AgZnInSe3 in Cm, (010) surface, ending in AgZnInSe3 over AgZnInSe3 / r2SCAN+rVV10 / computed surface gap 0.37 eV
(100) monoclinic CuF$_2$ surface, outermost layer F, subsurface Cu / DFT (r2SCAN) / computed surface gap 1.37 eV
(010) BaCaZnP$_2$ surface in No. 36, outermost layer Ba, subsurface P / r2SCAN+rVV10 / computed surface gap 0.73 eV
(103) InAsS$_3$ surface in No. 62, outermost layer S, subsurface As, S, 2 S, InS$_2$ and As / r2SCAN+rVV10 / computed surface gap 0.43 eV
(10$\bar{1}$1) SmH$_3$ surface in No. 165, outermost layer 2 H, subsurface H and Sm / DFT (r2SCAN) (remark: 4f levels left out) / computed surface gap 0.14 eV
α-Mg2V2O7 in P21/c, (010) surface, ending in O (out of MgO5) over V, O, MgO4 (out of MgO5) and Mg / DFT (r2SCAN) / computed surface gap 3.40 eV
(110) YAg$_3$P$_2$S$_8$ surface in No. 15, outermost layer AgS, subsurface Ag and S / DFT (r2SCAN) / computed surface gap 2.28 eV
UP₂S₇ in Fddd, orthorhombic, (111) slab, top layer 2 S, then S / r2SCAN+rVV10 / computed surface gap 0.69 eV
KAs$_4$O$_6$(N$_3$) in No. 191, (11$\bar{2}$0) slab, outermost layer a half-occupied layer of O, subsurface KAs$_4$O$_2$N$_3$ / DFT (r2SCAN) / computed surface gap 3.11 eV
(011) Na$_2$Cr$_2$O$_7$ surface in No. 2, outermost layer O, subsurface O and 2 O / DFT (r2SCAN) / computed surface gap 2.50 eV
(001) HgCd$_3$Te$_4$ surface in No. 115, outermost layer a half-occupied layer of Hg, subsurface Te / r2SCAN+rVV10 / computed surface gap 0.71 eV
CaNiP₂O₇ in P1̄, triclinic, (001) slab, top layer a half-occupied layer of O, then a half-occupied layer of O and Ca / r2SCAN+U / computed surface gap 3.43 eV